Relaxed structures from a DFT study of Zn on Ga's site at the threading edge (a-type) dislocation in GaN (P63mc)

They can include metastable forms and reference structures, such as a clean host or a free molecule. Learned potentials proposed many of the starting structures, and made any amorphous part.

The defect in the dipole's cell (Ga339N340Zn, charge -1), relaxed in r2SCAN:
680
Lattice="27.1054 0 -0.0001 1.511 27.6512 -0.0001 0 0 10.3674" pbc="T T T"
Ga 16.189 1.612 0
Ga 19.52 1.553 0
Ga 22.859 1.602 0
Ga 12.82 1.768 0.001
Ga 26.247 1.753 0.001
Ga 2.555 1.934 0.001
Ga 9.427 1.946 0.001
Ga 4.121 4.735 0.003
Ga 7.867 4.753 0.003
Ga 17.974 9.805 -0.001
Ga 24.165 9.848 -0.001
Ga 14.914 9.948 0
Ga 27.191 10.048 0
Ga 11.898 10.134 0.003
Ga 8.969 10.418 -0.001
Ga 13.507 12.901 0.001
Ga 10.529 13.126 0.003
Ga 4.449 13.268 0.002
Ga 7.514 13.288 0.003
Zn 21.038 15.244 0.008
Ga 15.084 15.667 0.001
Ga 26.976 15.77 0
Ga 12.082 15.865 0.005
Ga 2.893 15.975 0.004
Ga 9.047 16.016 0.006
Ga 5.968 16.057 0.005
Ga 16.742 18.413 0.002
Ga 25.319 18.474 0.001
Ga 13.706 18.606 0.005
Ga 1.266 18.684 0.004
Ga 10.626 18.747 0.006
Ga 4.375 18.796 0.005
Ga 7.507 18.816 0.006
Ga 18.856 21.111 0
Ga 12.343 21.447 0.001
Ga 2.651 21.488 0.001
Ga 9.119 21.541 0.003
Ga 5.891 21.557 0.002
Ga 21.031 23.698 0.004
Ga 17.529 23.896 0.005
Ga 24.542 23.914 0.005
Ga 14.147 24.075 0.001
Ga 27.945 24.099 0.001
Ga 4.195 24.241 0.001
Ga 10.81 24.226 0.001
Ga 7.506 24.283 0.002
Ga 19.346 26.492 0
Ga 22.718 26.494 0
Ga 15.941 26.661 0.003
Ga 26.138 26.665 0.003
Ga 2.441 26.841 0.002
Ga 12.555 26.837 0.002
Ga 5.834 26.992 0.001
Ga 9.176 26.99 0.001
N 17.975 9.81 1.945
N 21.077 9.774 1.941
N 24.172 9.853 1.943
N 14.905 9.955 1.948
N 11.877 10.146 1.948
N 27.212 10.053 1.943
N 3.036 10.377 1.926
N 8.942 10.419 1.928
N 5.988 10.651 1.905
N 19.523 12.556 1.928
N 22.576 12.577 1.928
N 16.501 12.705 1.937
N 25.583 12.774 1.934
N 13.508 12.918 1.946
N 1.437 13.068 1.938
N 10.532 13.137 1.942
N 4.438 13.294 1.933
N 7.526 13.316 1.934
N 18.044 15.429 1.923
N 24.026 15.471 1.922
N 15.079 15.688 1.945
N 26.978 15.785 1.941
N 12.086 15.882 1.947
N 2.888 15.992 1.942
N 9.057 16.033 1.945
N 5.97 16.07 1.944
N 19.572 18.116 1.899
N 22.487 18.133 1.898
N 16.692 18.443 1.939
N 25.365 18.5 1.936
N 13.684 18.623 1.947
N 1.286 18.697 1.945
N 4.383 18.803 1.949
N 7.51 18.822 1.95
N 10.623 18.759 1.95
N 18.586 21.16 1.928
N 23.467 21.18 1.927
N 26.579 21.343 1.949
N 19.521 1.531 1.965
N 16.191 1.588 1.967
N 22.858 1.574 1.966
N 12.817 1.746 1.966
N 26.251 1.725 1.966
N 2.561 1.909 1.969
N 9.421 1.925 1.97
N 5.995 2.087 1.976
N 17.88 4.277 1.961
N 21.164 4.262 1.96
N 24.473 4.333 1.962
N 14.585 4.37 1.963
N 0.732 4.493 1.965
N 11.241 4.535 1.966
N 4.168 4.707 1.974
N 7.818 4.726 1.975
N 19.523 7.005 1.953
N 22.734 7.026 1.953
N 16.321 7.072 1.955
N 25.957 7.141 1.955
N 13.119 7.213 1.958
N 2.093 7.36 1.954
N 9.892 7.414 1.956
N 5.212 7.797 1.955
N 6.781 7.807 1.956
N 21.037 15.294 1.981
N 15.492 21.301 1.95
N 12.316 21.448 1.954
N 2.678 21.484 1.954
N 9.114 21.538 1.956
N 5.898 21.552 1.956
N 21.031 23.641 1.981
N 17.512 23.887 1.97
N 24.558 23.902 1.969
N 14.136 24.063 1.963
N 27.956 24.081 1.962
N 4.198 24.223 1.962
N 10.808 24.211 1.963
N 7.507 24.268 1.963
N 19.35 26.462 1.971
N 22.714 26.462 1.971
N 15.939 26.638 1.967
N 26.141 26.637 1.967
N 2.443 26.813 1.966
N 12.554 26.815 1.966
N 5.831 26.967 1.968
N 9.18 26.968 1.969
Ga 19.916 19.931 2.484
Ga 22.141 19.947 2.483
Ga 17.85 0.673 2.592
Ga 21.192 0.671 2.592
Ga 14.472 0.826 2.594
Ga 24.585 0.823 2.594
Ga 0.888 0.999 2.595
Ga 11.085 1.003 2.595
Ga 4.308 1.17 2.593
Ga 7.68 1.172 2.593
Ga 16.217 3.438 2.593
Ga 19.52 3.381 2.593
Ga 22.83 3.422 2.592
Ga 12.881 3.588 2.594
Ga 26.185 3.565 2.594
Ga 2.482 3.751 2.598
Ga 9.499 3.769 2.598
Ga 5.995 3.967 2.599
Ga 17.909 6.123 2.593
Ga 21.135 6.108 2.592
Ga 14.686 6.217 2.593
Ga 24.373 6.177 2.592
Ga 0.528 6.332 2.592
Ga 11.45 6.379 2.593
Ga 3.817 6.533 2.594
Ga 8.175 6.554 2.596
Ga 16.403 8.918 2.595
Ga 19.521 8.85 2.592
Ga 22.648 8.87 2.592
Ga 25.756 8.981 2.595
Ga 13.326 9.06 2.597
Ga 1.698 9.188 2.598
Ga 10.292 9.248 2.6
Ga 4.61 9.555 2.593
Ga 7.378 9.571 2.593
Ga 21.057 11.614 2.58
Ga 17.983 11.651 2.586
Ga 24.127 11.693 2.586
Ga 14.95 11.802 2.593
Ga 27.147 11.899 2.591
Ga 11.949 12 2.595
Ga 3.004 12.2 2.594
Ga 8.974 12.242 2.596
Ga 5.987 12.408 2.595
Ga 19.522 14.382 2.582
Ga 22.564 14.403 2.581
Ga 16.506 14.541 2.584
Ga 25.575 14.608 2.583
Ga 13.528 14.767 2.593
Ga 1.434 14.9 2.593
Ga 10.531 14.97 2.596
Ga 4.445 15.099 2.597
Ga 7.507 15.121 2.598
Ga 21.036 17.08 2.562
Ga 18.066 17.243 2.574
Ga 24.005 17.285 2.573
Ga 15.136 17.532 2.592
Ga 26.932 17.618 2.591
Ga 12.118 17.719 2.595
Ga 2.858 17.813 2.595
Ga 5.951 17.891 2.596
Ga 9.053 17.856 2.596
Ga 16.987 20.259 2.586
Ga 25.077 20.309 2.585
Ga 13.862 20.452 2.588
Ga 28.219 20.517 2.588
Ga 4.305 20.628 2.592
Ga 10.694 20.588 2.592
Ga 7.504 20.65 2.593
Ga 19.16 22.908 2.593
Ga 22.905 22.927 2.592
Ga 15.765 23.117 2.586
Ga 26.314 23.154 2.586
Ga 2.56 23.31 2.59
Ga 12.435 23.278 2.589
Ga 5.864 23.384 2.592
Ga 9.145 23.371 2.591
Ga 21.031 25.542 2.589
Ga 17.599 25.718 2.592
Ga 24.471 25.73 2.593
Ga 14.207 25.895 2.593
Ga 27.884 25.91 2.593
Ga 4.167 26.061 2.592
Ga 7.506 26.11 2.592
Ga 10.838 26.051 2.592
N 17.911 6.125 4.546
N 21.128 6.111 4.545
N 14.708 6.215 4.546
N 24.35 6.179 4.544
N 0.449 6.322 4.542
N 11.533 6.364 4.544
N 3.562 6.49 4.524
N 8.437 6.51 4.525
N 19.516 8.839 4.536
N 16.401 8.903 4.538
N 22.644 8.859 4.535
N 13.341 9.042 4.539
N 25.743 8.966 4.535
N 1.663 9.166 4.533
N 10.333 9.223 4.536
N 4.539 9.539 4.505
N 7.453 9.556 4.506
N 17.965 11.627 4.526
N 21.057 11.589 4.52
N 24.143 11.669 4.525
N 14.938 11.782 4.535
N 27.158 11.881 4.532
N 11.942 11.978 4.539
N 3.004 12.193 4.526
N 8.979 12.235 4.528
N 5.989 12.372 4.516
N 19.491 14.342 4.521
N 22.597 14.363 4.521
N 16.489 14.526 4.524
N 25.594 14.596 4.522
N 13.515 14.747 4.538
N 1.446 14.889 4.532
N 10.522 14.959 4.537
N 4.454 15.083 4.532
N 7.5 15.104 4.533
N 21.038 17.022 4.49
N 18.082 17.246 4.505
N 23.993 17.289 4.504
N 15.147 17.518 4.537
N 26.922 17.611 4.534
N 12.12 17.709 4.542
N 2.857 17.806 4.539
N 9.049 17.848 4.541
N 5.949 17.886 4.54
N 20.247 19.863 4.534
N 21.815 19.874 4.533
N 17.134 20.253 4.544
N 24.934 20.306 4.542
N 13.905 20.452 4.549
N 28.177 20.522 4.547
N 4.293 20.635 4.548
N 10.703 20.59 4.549
N 7.502 20.655 4.548
N 17.845 0.698 4.56
N 21.196 0.698 4.56
N 14.47 0.851 4.558
N 24.585 0.851 4.557
N 0.887 1.028 4.559
N 11.085 1.027 4.56
N 4.313 1.203 4.564
N 7.675 1.203 4.564
N 19.519 3.395 4.554
N 22.829 3.441 4.554
N 16.216 3.453 4.554
N 12.888 3.602 4.555
N 26.178 3.583 4.554
N 2.471 3.764 4.562
N 9.512 3.779 4.563
N 5.996 4.026 4.575
N 19.208 22.942 4.565
N 22.858 22.961 4.564
N 15.784 23.13 4.557
N 26.296 23.171 4.556
N 2.554 23.33 4.554
N 12.44 23.293 4.555
N 5.862 23.4 4.553
N 9.145 23.386 4.554
N 21.031 25.58 4.566
N 17.603 25.741 4.561
N 24.467 25.756 4.56
N 14.207 25.919 4.558
N 27.883 25.939 4.557
N 4.17 26.09 4.558
N 7.505 26.133 4.557
N 10.833 26.076 4.559
Ga 4.884 7.716 5.089
Ga 7.11 7.731 5.09
Ga 16.189 1.613 5.184
Ga 19.52 1.553 5.183
Ga 22.859 1.602 5.184
Ga 12.82 1.768 5.185
Ga 26.247 1.753 5.185
Ga 2.555 1.934 5.185
Ga 9.427 1.946 5.185
Ga 5.995 2.12 5.182
Ga 17.882 4.293 5.182
Ga 21.162 4.281 5.182
Ga 14.592 4.386 5.181
Ga 24.465 4.354 5.181
Ga 0.71 4.509 5.18
Ga 11.263 4.546 5.179
Ga 4.121 4.735 5.186
Ga 7.867 4.753 5.187
Ga 19.522 7.016 5.182
Ga 22.719 7.037 5.181
Ga 16.334 7.077 5.182
Ga 25.91 7.147 5.18
Ga 13.168 7.213 5.181
Ga 1.945 7.354 5.181
Ga 10.043 7.403 5.182
Ga 17.975 9.81 5.183
Ga 21.074 9.777 5.181
Ga 14.913 9.948 5.185
Ga 24.164 9.853 5.183
Ga 27.192 10.048 5.184
Ga 11.897 10.134 5.186
Ga 3.01 10.377 5.181
Ga 8.969 10.418 5.183
Ga 5.989 10.576 5.171
Ga 19.521 12.544 5.179
Ga 22.578 12.565 5.179
Ga 16.502 12.697 5.182
Ga 25.583 12.768 5.181
Ga 13.506 12.899 5.185
Ga 1.44 13.059 5.183
Ga 10.529 13.126 5.187
Ga 4.45 13.267 5.186
Ga 7.514 13.288 5.187
Ga 21.038 15.256 5.164
Ga 18.057 15.422 5.178
Ga 24.016 15.466 5.177
Ga 15.085 15.665 5.184
Ga 26.975 15.767 5.183
Ga 12.084 15.864 5.189
Ga 2.892 15.974 5.188
Ga 9.048 16.016 5.19
Ga 5.968 16.056 5.189
Ga 19.65 18.093 5.174
Ga 22.414 18.11 5.174
Ga 16.741 18.413 5.185
Ga 25.32 18.474 5.185
Ga 13.706 18.605 5.189
Ga 1.265 18.683 5.188
Ga 10.627 18.747 5.19
Ga 4.375 18.795 5.189
Ga 7.507 18.815 5.189
Ga 18.857 21.107 5.183
Ga 23.202 21.129 5.182
Ga 15.581 21.284 5.183
Ga 26.493 21.33 5.182
Ga 12.343 21.446 5.185
Ga 2.65 21.487 5.185
Ga 9.119 21.541 5.186
Ga 5.891 21.556 5.186
Ga 21.031 23.697 5.189
Ga 17.53 23.894 5.189
Ga 24.541 23.912 5.189
Ga 14.147 24.075 5.185
Ga 27.944 24.098 5.185
Ga 4.195 24.241 5.185
Ga 10.81 24.225 5.185
Ga 7.506 24.283 5.185
Ga 19.346 26.492 5.184
Ga 22.718 26.494 5.184
Ga 15.942 26.66 5.187
Ga 26.138 26.664 5.187
Ga 2.441 26.84 5.186
Ga 12.555 26.837 5.186
Ga 5.834 26.992 5.185
Ga 9.176 26.99 5.185
N 19.521 1.531 7.149
N 22.858 1.574 7.15
N 26.251 1.725 7.149
N 17.88 4.277 7.144
N 21.164 4.262 7.144
N 24.473 4.333 7.145
N 14.585 4.371 7.146
N 0.732 4.494 7.149
N 19.523 7.006 7.137
N 22.734 7.027 7.137
N 16.321 7.072 7.139
N 25.956 7.142 7.138
N 13.119 7.213 7.141
N 2.093 7.36 7.138
N 9.892 7.414 7.14
N 5.212 7.797 7.138
N 6.78 7.808 7.139
N 17.976 9.813 7.127
N 21.077 9.773 7.124
N 24.171 9.855 7.125
N 14.905 9.956 7.132
N 11.877 10.146 7.132
N 27.211 10.054 7.127
N 3.036 10.377 7.11
N 8.942 10.42 7.112
N 5.988 10.651 7.088
N 19.527 12.552 7.106
N 22.572 12.573 7.106
N 16.505 12.707 7.123
N 25.58 12.777 7.12
N 13.509 12.918 7.13
N 1.436 13.068 7.122
N 10.533 13.137 7.126
N 4.438 13.294 7.117
N 7.526 13.316 7.118
N 21.037 15.294 7.082
N 18.045 15.435 7.104
N 24.024 15.478 7.102
N 15.082 15.687 7.127
N 26.975 15.784 7.123
N 12.087 15.882 7.13
N 2.887 15.992 7.126
N 9.057 16.033 7.129
N 5.97 16.07 7.128
N 19.569 18.119 7.081
N 22.491 18.136 7.08
N 16.692 18.443 7.122
N 25.365 18.5 7.119
N 13.684 18.623 7.13
N 1.285 18.697 7.128
N 4.383 18.802 7.132
N 7.51 18.822 7.134
N 10.623 18.759 7.133
N 18.587 21.159 7.111
N 23.466 21.179 7.11
N 15.492 21.301 7.134
N 26.579 21.343 7.132
N 12.316 21.448 7.138
N 2.678 21.484 7.137
N 9.114 21.538 7.14
N 5.898 21.551 7.139
N 14.136 24.063 7.146
N 27.956 24.081 7.146
N 4.198 24.223 7.146
N 10.808 24.211 7.146
N 7.507 24.268 7.146
N 2.443 26.813 7.149
N 12.554 26.815 7.15
N 16.191 1.588 7.15
N 12.817 1.746 7.15
N 2.561 1.909 7.153
N 9.421 1.925 7.153
N 5.995 2.087 7.16
N 11.241 4.536 7.15
N 4.168 4.707 7.158
N 7.818 4.726 7.159
N 21.031 23.641 7.165
N 17.512 23.887 7.153
N 24.558 23.902 7.152
N 19.35 26.462 7.155
N 22.714 26.462 7.155
N 15.939 26.638 7.151
N 26.142 26.637 7.15
N 5.831 26.967 7.152
N 9.18 26.968 7.152
Ga 19.916 19.933 7.679
Ga 22.141 19.949 7.677
Ga 17.85 0.673 7.776
Ga 21.192 0.671 7.776
Ga 14.472 0.827 7.778
Ga 24.585 0.823 7.778
Ga 0.888 0.999 7.779
Ga 11.085 1.003 7.779
Ga 4.308 1.17 7.777
Ga 7.68 1.172 7.777
Ga 16.217 3.438 7.777
Ga 19.52 3.381 7.776
Ga 22.83 3.422 7.776
Ga 12.881 3.588 7.778
Ga 26.185 3.565 7.777
Ga 2.482 3.751 7.782
Ga 9.499 3.769 7.782
Ga 5.995 3.967 7.783
Ga 17.908 6.123 7.776
Ga 21.135 6.108 7.776
Ga 14.686 6.218 7.777
Ga 24.373 6.177 7.776
Ga 0.528 6.333 7.776
Ga 11.45 6.379 7.777
Ga 3.817 6.533 7.778
Ga 8.175 6.554 7.78
Ga 16.404 8.918 7.779
Ga 19.52 8.85 7.776
Ga 22.649 8.87 7.776
Ga 25.755 8.982 7.779
Ga 13.326 9.06 7.781
Ga 1.698 9.189 7.782
Ga 10.293 9.249 7.783
Ga 4.61 9.555 7.777
Ga 7.378 9.572 7.777
Ga 21.057 11.611 7.773
Ga 17.986 11.652 7.779
Ga 24.124 11.694 7.778
Ga 14.951 11.803 7.778
Ga 27.145 11.9 7.776
Ga 11.95 12 7.779
Ga 3.004 12.2 7.778
Ga 8.974 12.242 7.779
Ga 5.987 12.408 7.779
Ga 19.519 14.379 7.776
Ga 22.568 14.399 7.775
Ga 16.51 14.543 7.779
Ga 25.571 14.611 7.777
Ga 13.53 14.768 7.778
Ga 1.432 14.9 7.778
Ga 10.531 14.97 7.78
Ga 4.444 15.099 7.781
Ga 7.507 15.121 7.781
Ga 21.036 17.088 7.757
Ga 18.065 17.246 7.767
Ga 24.006 17.288 7.767
Ga 15.136 17.531 7.776
Ga 26.932 17.618 7.775
Ga 12.118 17.719 7.778
Ga 2.858 17.813 7.779
Ga 5.951 17.891 7.78
Ga 9.053 17.856 7.78
Ga 16.987 20.26 7.77
Ga 25.077 20.31 7.769
Ga 13.862 20.452 7.772
Ga 28.218 20.517 7.772
Ga 4.305 20.628 7.775
Ga 10.694 20.588 7.775
Ga 7.504 20.65 7.776
Ga 19.16 22.908 7.777
Ga 22.905 22.927 7.776
Ga 15.765 23.117 7.77
Ga 26.314 23.154 7.77
Ga 2.56 23.31 7.773
Ga 12.435 23.278 7.773
Ga 5.864 23.383 7.775
Ga 9.145 23.371 7.775
Ga 21.031 25.542 7.773
Ga 17.599 25.718 7.776
Ga 24.471 25.73 7.776
Ga 14.207 25.895 7.776
Ga 27.884 25.91 7.776
Ga 4.167 26.061 7.776
Ga 7.506 26.11 7.776
Ga 10.838 26.051 7.776
N 21.039 17.05 9.641
N 17.845 0.698 9.743
N 21.196 0.698 9.743
N 14.47 0.851 9.742
N 24.586 0.852 9.741
N 0.887 1.028 9.743
N 11.084 1.027 9.743
N 4.313 1.203 9.748
N 7.676 1.203 9.748
N 19.519 3.394 9.737
N 22.829 3.44 9.737
N 16.216 3.453 9.738
N 12.887 3.602 9.739
N 26.178 3.583 9.738
N 2.471 3.764 9.746
N 9.512 3.779 9.747
N 17.911 6.123 9.73
N 21.128 6.109 9.729
N 14.707 6.214 9.73
N 24.35 6.177 9.728
N 0.45 6.32 9.726
N 11.533 6.364 9.728
N 3.562 6.49 9.707
N 8.437 6.51 9.709
N 19.516 8.835 9.72
N 16.399 8.899 9.722
N 22.644 8.855 9.719
N 13.34 9.042 9.723
N 25.745 8.962 9.719
N 1.663 9.166 9.717
N 10.333 9.224 9.72
N 4.539 9.539 9.689
N 7.453 9.556 9.69
N 17.962 11.614 9.714
N 21.057 11.585 9.71
N 24.146 11.656 9.713
N 14.938 11.783 9.719
N 27.158 11.881 9.716
N 11.942 11.979 9.723
N 3.003 12.193 9.71
N 8.979 12.235 9.712
N 5.989 12.372 9.7
N 19.447 14.31 9.667
N 22.641 14.333 9.666
N 16.48 14.531 9.714
N 25.603 14.601 9.712
N 13.512 14.748 9.722
N 1.449 14.891 9.716
N 10.521 14.959 9.721
N 4.455 15.083 9.715
N 7.5 15.104 9.716
N 18.078 17.245 9.694
N 23.997 17.288 9.693
N 15.145 17.521 9.72
N 26.924 17.614 9.717
N 12.118 17.71 9.726
N 2.858 17.807 9.722
N 9.049 17.849 9.725
N 5.949 17.886 9.724
N 20.246 19.879 9.724
N 21.815 19.89 9.723
N 17.133 20.255 9.727
N 24.935 20.309 9.726
N 13.904 20.453 9.732
N 28.178 20.523 9.731
N 4.293 20.635 9.731
N 10.703 20.591 9.732
N 7.502 20.655 9.732
N 19.206 22.947 9.748
N 22.86 22.967 9.747
N 15.783 23.131 9.741
N 26.297 23.172 9.739
N 2.555 23.331 9.737
N 12.439 23.294 9.738
N 5.862 23.4 9.737
N 9.145 23.386 9.737
N 17.603 25.743 9.744
N 24.468 25.758 9.744
N 14.207 25.919 9.742
N 27.883 25.939 9.741
N 4.17 26.09 9.742
N 7.505 26.133 9.741
N 10.833 26.077 9.742
N 5.996 4.026 9.759
N 21.031 25.581 9.75
Ga 4.884 7.716 10.273
Ga 7.11 7.731 10.274
Ga 19.661 18.082 10.347
Ga 22.403 18.1 10.347
Ga 5.995 2.12 10.366
Ga 17.882 4.293 10.366
Ga 21.162 4.28 10.366
Ga 14.592 4.385 10.365
Ga 24.465 4.353 10.365
Ga 0.711 4.508 10.363
Ga 11.263 4.546 10.363
Ga 19.523 7.014 10.365
Ga 22.719 7.036 10.364
Ga 16.333 7.075 10.365
Ga 25.911 7.145 10.364
Ga 13.168 7.213 10.364
Ga 1.944 7.354 10.365
Ga 10.043 7.403 10.366
Ga 21.074 9.777 10.364
Ga 3.01 10.377 10.365
Ga 5.989 10.576 10.355
Ga 19.521 12.557 10.355
Ga 22.577 12.58 10.355
Ga 16.507 12.7 10.36
Ga 25.578 12.771 10.359
Ga 1.438 13.06 10.366
Ga 18.08 15.411 10.353
Ga 23.992 15.455 10.353
Ga 23.203 21.134 10.366
Ga 15.581 21.284 10.366
Ga 26.493 21.331 10.366
